Computed values

Crystal; Space group; Method; Result
AgTlPo; Pnma, #62; r²SCAN+rVV10; average volume per atom 29.3 Å^3/atom
FeCoPt; I4mm; DFT-r2SCAN; "maximum on-site magnetic moment 3.16 μ_B; Js 1.64 T; absolute spin polarisation at the Fermi level 58 %; energy change from FM to the most stable non-FM ordering 37 meV per magnetic atom"
NaZnBi; P6_3mc, #186; DFT-r2SCAN; net spin moment 0.00 μ_B/atom
KFeNiAs2; Pmma, #51; DFT-r2SCAN; average volume per atom 20.9 Å^3/atom
Y2Mg3Ni2; Cmmm; DFT-r2SCAN; net spin moment 0.00 μ_B/atom
Cs2ZnCl2F2; I4/mmm, #139; r²SCAN+rVV10; net spin moment 0.00 μ_B/atom
CsZrCl3; P-6m2, #187; DFT-r2SCAN; enthalpy of formation -2.00 eV atom⁻¹
GdIr2GeSi; I4mm, #107; DFT-r2SCAN; "mass per unit volume 12.47 g cm⁻³; decomposition energy ΔEd (compound minus competing phases) -9 meV/atom; cohesive energy 6.36 eV atom⁻¹; total DOS at the Fermi energy 0.28 per eV per atom"